formula	space group	case	method	remark	theoretical E_gap [eV]	measured
Mo2WN6	C222	-	r²SCAN	-	0.71	-
ZnCdOS	#9	-	r²SCAN	-	1.04	-
Ga3NAs2	#156	-	HSEsol	-	0.00	-
Sb4Se4I3Cl	Cm	-	evGW0@r²SCAN	-	1.10	-
TaW2B6	R-3m	-0.5% uniaxial strain along [11-20]	GGA-PBEsol	-	0.00	-
FeB	Cmcm	+2.4% biaxial strain in the (001) plane, other dimensions held	HSE06	-	0.00	unstrained FeB (Pnma): band gap 0 eV (a metal, no gap)
VNi3Se4	P-43m	-	HSE06	-	0.00	-
ZnIn2GeO6	R-3	-	DD-RSH-CAM	-	4.34	-
Mn2CoSn	#216	-	HSE03	-	0.00	-
BaMgAsH	#156	-	r²SCAN+D3(BJ)	-	2.22	-
B6P2AsSb3	P3m1	-2.4% biaxial strain in the (10-10) plane	r²SCAN+rVV10	-	0.00	-
In3Au3AlAs7	#160	-	HISS	-	0.00	-
In5Al3Sb8	#8	-	LDA	doubtful: the gap is so narrow that the bands may be crossed or inverted	0.09	-
WMnAl	I4mm	on the lattice of CrMnAl	HISS	-	0.00	-
Ba2STe	#123	-	HSE06	-	2.53	-
Ba2Ga4Se3STe4	Pm	-	HSE06	-	1.94	-
Ba2Ga4Te3Se5	#6	-	HSE06	-	2.11	-
V4AlZn5	P1	-	HISS	-	0.00	-
27R-SiC	R3m	-3% uniaxial strain along [1-100]	GW (G0W0 from r²SCAN)	-	2.42	unstrained SiC (hexagonal, P63mc): band gap 3.26 eV
CrW3Sb8	#89	-	r²SCAN	not the ground state	0.00	-
ferroelectric orthorhombic ZrO2	-	[001]–[010] shear strain: +1.2%	HSE06	-	5.49	ZrO2 (phase not stated): band gap 5.8 eV (gate oxide)
Cd3HgS2Se2	#160	+3% isotropic strain within the (10-10) plane	HSE06	-	0.91	-
In4Sb3P	#8	ε_[001] = +2%, uniaxial	HSE06	-	0.00	-
SnSi6C	#111	-1.2% isotropic strain within the (001) plane	LDA	-	0.00	-
MgZn2N2	#164	-1% isotropic strain within the (0001) plane	r²SCAN	-	0.68	-
CaMgS2	P4/mmm	-	DSH	-	3.56	-
Ta4Mn	#87	-	BEEF-vdW	-	0.00	-
Ca2SSe	#166	-1.5% isotropic strain within the (0001) plane	r²SCANh	-	3.06	-
In4BiSb3	#215	ε_[001] = +2.4%, uniaxial	CAM-B3LYP	doubtful: the cell may not be fully relaxed	1.58	-
K3RbIn2Sb2	#6	in the K3RbAg2Sb2 lattice	GGA-PBEsol	-	0.00	-
VMoTaO6	#102	-	r²SCAN	not the ground state	0.00	-
SrCaSe4	C2	-	OFR2	-	0.53	-